Pt2GeSi (space group Pmc21, no. 26), point defect V_Si (q = 0) (site 1 of 2), vs. pure elements, 32 atoms/cell / DFT-PBEsol / ΔE_f: 1.43 eV
Y5Ga3 (space group C2/m), neutral Y vacancy (site 3 of 4), 32-atom cell, Y-rich / MACE-MPA-0 (machine-learned potential) / ΔE_f: 2.41 eV
V3Zn2N (space group P4132, no. 213), point defect Zn_V (q = 0), vs. pure elements, 24 atoms/cell / BEEF-vdW / ΔE_f: 2.09 eV
Pt2Cu3 (space group Pm, no. 6), point defect V_Pt (q = 0) (site 1 of 4), 30-atom cell, Cu-rich growth conditions / DFT-r2SCAN / ΔE_f: 1.19 eV
perovskite LiNiH3, point defect V_Ni (q = 0), vs. pure elements, 40 atoms/cell / DFT-r2SCAN / ΔE_f: 0.65 eV
LiSbS2 (space group R-3), neutral S vacancy (6-fold site), 48-atom cell, from the pure elements / DFT-PBEsol / ΔE_f: 1.49 eV
Fe6GeSi (space group P4/mmm), neutral Ge vacancy, 32-atom cell, from the pure elements / DFT-PBEsol / ΔE_f: 2.72 eV
CaCuAs (space group I41md, no. 109), point defect As_Cu (q = 0), vs. pure elements, 30 atoms/cell / PET-OMat-S (machine-learned potential) / ΔE_f: 0.56 eV
TiMnO4 (space group P21/c), neutral O vacancy (next to 1 Mn and 2 Ti), 36-atom cell, from the pure elements / DFT-PBEsol / ΔE_f: 3.55 eV
LuPdAs (space group P31m), neutral H interstitial, 27-atom cell, from the pure elements / BEEF-vdW (remark: doubtful: it includes the strain energy of another functional's geometry) / ΔE_f: 1.16 eV
W2Se3Te (space group P-6m2, no. 187), point defect Te_Se (q = 0) (site 1 of 3), vs. pure elements, 36 atoms/cell / TM (remark: doubtful: it includes the strain energy of another functional's geometry) / ΔE_f: 0.68 eV
In8N5As3 (space group P3m1, no. 156), point defect V_In (q = 0) (site 7 of 8), vs. pure elements, 48 atoms/cell / DFT-HSE06 (remark: doubtful: it includes the strain energy of another functional's geometry) / ΔE_f: 4.16 eV
Ag12Zn3Sn (space group P4/mmm, no. 123), point defect Ar_i (q = 0), vs. pure elements, 32 atoms/cell / SG4 (remark: doubtful: it includes the strain energy of another functional's geometry) / ΔE_f: 5.27 eV
Ca4Pt3Ag (space group R-3m, no. 166), point defect Ca_Ag (q = 0), vs. pure elements, 32 atoms/cell / DFT-PBEsol / ΔE_f: 0.71 eV
CdHg3Se2Te2 (space group R3m), neutral Hg vacancy (next to 1 Se and 3 Te), 32-atom cell, from the pure elements / PET-MAD-S 1.6 (machine-learned potential) / ΔE_f: 1.29 eV
Ca5Zn2Sb (space group Fmmm), neutral Sb vacancy, 32-atom cell, from the pure elements / DFT-r2SCAN / ΔE_f: 3.30 eV
Sc2TeSe (space group P-6m2, no. 187), point defect Se_Te (q = 0), vs. pure elements, 48 atoms/cell / DFT-HSE06 (remark: doubtful: it includes the strain energy of another functional's geometry) / ΔE_f: -0.78 eV
CsKNa2Te2 (space group P4mm, no. 99), point defect Ne_i (q = 0), vs. pure elements, 24 atoms/cell / DFT-HSE06 (remark: doubtful: it includes the strain energy of another functional's geometry) / ΔE_f: 0.31 eV
Zr5AlSn2 (space group C2/c, no. 15), point defect Zr_Sn (q = 0), vs. pure elements, 32 atoms/cell / DFT-HSE06 (remark: doubtful: it includes the strain energy of another functional's geometry) / ΔE_f: 2.47 eV
CdHg3Zn2Te6 (space group Pm), neutral Hg interstitial, 24-atom cell, from the pure elements / DFT-HSE06 (remark: doubtful: it includes the strain energy of another functional's geometry) / ΔE_f: 2.15 eV
Pb6SSe3Te2 (space group P4mm, no. 99), point defect Se_Te (q = 0) (site 1 of 2), vs. pure elements, 24 atoms/cell / DFT-r2SCAN / ΔE_f: -0.40 eV
ZnC (space group P-3m1), neutral C vacancy, 36-atom cell, C-rich / r2SCAN+D3(BJ) (remark: doubtful) / ΔE_f: 6.62 eV
CrAu2 (space group I4/mmm, no. 139), point defect V_Au (q = 0), 24-atom cell, Au-rich growth conditions / r2SCAN+rVV10 (remark: doubtful: it includes the strain energy of another functional's geometry) / ΔE_f: 1.39 eV
Ta2Mo2S3Se5 (space group P3m1, no. 156), point defect V_Se (q = 0) (site 1 of 5), vs. pure elements, 48 atoms/cell / PET-MAD-S 1.6 (machine-learned potential) (remark: doubtful: it includes the strain energy of another functional's geometry) / ΔE_f: 2.93 eV